First-principles data

Compound, Case, Method, Calculated minimum vertical band gap [eV]
CrMoO6, ultrathin sheet, DFT-PBEsol, 1.512